Calculated properties

At the PBEsol level, tetragonal La2IrAg (space group P4/mmm, #123) shows an atomic volume of 24 Å³/atom.
At the N12 level, Be2Hg2Se3Te (space group R3m) shows an atomic volume of 24 Å³/atom.
According to LDA, tetragonal Y2RhNi (space group P4/mmm, #123) has a mean Fermi velocity ⟨vF⟩ of 4.840 10⁵ m/s.
According to r2SCAN, triclinic ordered AgSn0.5Ge0.5As (space group P1, #1) has a mean density of states in a window of roughly ±0.2 eV centred on EF of 0.152 states/eV per atom.